DFT results

At the r²SCAN level, a neutral Cd vacancy in CdAl4 (R-3m) (35-atom cell, Cd-rich) (remark: doubtful: it includes the strain energy of another functional's geometry) shows an E<sub>f</sub> of -0.14 eV. At the r²SCAN level, the (100) surface of ordered In<sub>0.8</sub>Ga<sub>0.2</sub>Bi (I-4m2) (4.8 Å film) shows an ionization potential of 4.58 eV. According to PBE, a Ge-for-P substitution (Ge<sub>P</sub>) in ErP (erbium monophosphide) (Fm-3m) (12.5% Ge) (remark: doubtful: the cells may be in different spin or electronic states, so their differences needn't come from the stated change) has a unit-cell parameter a of 5.672 Å, a ⟨d<sub>NN</sub>⟩ (dopant site, 6-fold coordination) of 2.897 Å and a relative variation of the volume per atom of 1.447 %. At the PET-MAD-S 1.6 (machine-learned potential) level, the (010) surface of TiAs2 (Pnnm) (9.8 Å film) shows a surface energy γ of 0.91 J m⁻². At the HSE06 level, the (001) surface of β-disilver telluride (15.2 Å film) shows an electron affinity of 4.18 eV. At the LDA level, the (100) surface of CaPd<sub>2</sub>Ge<sub>2</sub> (I4/mmm) (6.5 Å film) shows a near-Fermi-level density of states (DOS, window half-width ≈ 0.2 eV) of 0.530 states/eV per atom. According to PBE, the (010) surface of Zr3Ti2C5 (C2/m) (4.6 Å film) has a surface energy γ of 1.56 J m⁻². According to PET-MAD-S 1.6 (machine-learned potential), ordered In<sub>0.375</sub>Ga<sub>0.375</sub>Al<sub>0.25</sub>Sb (Cm) has a ΔE<sub>f</sub> of -0.23 eV per atom. At the AM05 level, the (110) surface of CoGe (cobalt monogermanide) (Pm-3m) (8.2 Å film) shows a magnetic moment of 0.11 μB/atom. At the r²SCAN+D3(BJ) level, the (001) surface of monoclinic hafnium(IV) oxide (P2<sub>1</sub>/c) (13.1 Å film) shows an ionization potential of 7.37 eV. According to PBEsol, ordered TiPtGe<sub>0.5</sub>Si<sub>0.5</sub> (R3m) has a ΔE<sub>f</sub> of -0.94 eV per atom. At the PET-OMAD-S (machine-learned potential) level, a Pb-for-In substitution (Pb<sub>In</sub>) in ordered In<sub>0.5</sub>Al<sub>0.25</sub>Ga<sub>0.25</sub>As<sub>0.75</sub>Sb<sub>0.25</sub> (Pmm2) (1 in 8) shows a substitution energy of 1.01 eV. According to PBEsol, a neutral B vacancy (site 2 of 2) in ReRuB4 (P-6m2) (24-atom cell) has a near-Fermi-level density of states (DOS, window half-width ≈ 0.4 eV) of 0.268 states/eV per atom. At the PBE+D3(BJ) level, a neutral S vacancy (V<sub>S</sub>) (site 7 of 7) in ordered W<sub>0.75</sub>Mo<sub>0.25</sub>S<sub>1.75</sub>Se<sub>0.25</sub> (P3m1) (48-atom cell, from the pure elements) shows an E<sub>f</sub> of 3.37 eV. According to PBE, a neutral native Ir interstitial (Ir<sub>i</sub>) in hexagonal close-packed iridium (36-atom cell) has a largest host-atom relaxation distance of 1.113 Å. At the PBE+D3(BJ) level, Sb substituting for Te (site 4 of 5) in Cd3Hg2Te5 (Cm) (1 in 15) shows a theoretical gap between the highest occupied and lowest unoccupied levels of 0.000 eV.